Simulation summary

Task: estimate the PBEsol result for a Mo-on-Ag substitution in tetragonal silver indium sulfide (1 of 8 replaced) (remark: doubtful).
Answer: total spin moment per cell 0.192 μ_B and maximum local spin moment 0.057 μ_B

Q: What does r2SCAN give for a Pb-on-Bi substitution (site 1 of 2) in rhombohedral MgBiO₃ in R3 (25% Pb-doped)?
A: The total spin moment per cell is 1 μ_B and the maximum local spin moment is 0.190 μ_B.

Q: What does r2SCAN give for a neutral Pb vacancy defect in monoclinic Pb₂CoTeO₆ in C2/m (30-site supercell)?
A: The total spin moment per cell is 11 μ_B and the maximum local spin moment is 2.864 μ_B.

Q: What does r2SCAN give for a neutral O vacancy defect (next to 1 Co) in orthorhombic Sr₄TiCoO₈ in Cmmm (28-site supercell) (remark: doubtful: the run may have ended in a false, metastable or unconverged electronic or spin state)?
A: The total spin moment per cell is 7.998 μ_B and the maximum local spin moment is 2.979 μ_B.

Q: What does r2SCAN+rVV10 give for a Mn-on-Te substitution (4-fold site) in tetragonal Ga₂Te₅ (digallium pentatelluride) in I4/m (1 of 20 replaced)?
A: The total spin moment per cell is 5 μ_B and the maximum local spin moment is 4.635 μ_B.

Task: estimate the PBEsol result for an Al-on-Si substitution in rhombohedral Rh₄NiSi₂ in R3̄m (1 of 8 replaced) (remark: doubtful).
Answer: total spin moment per cell 0.832 μ_B and maximum local spin moment 0.192 μ_B

Task: estimate the r2SCAN result for a neutral Ba vacancy defect in rhombohedral BaMgS₂O₈ in R3̄ (48-site supercell).
Answer: total spin moment per cell 2 μ_B and maximum local spin moment 0.109 μ_B

Task: estimate the r2SCAN result for a Pt-on-Ge substitution in quartz-type germanium dioxide (1 of 9 replaced).
Answer: total spin moment per cell 2 μ_B and maximum local spin moment 0.789 μ_B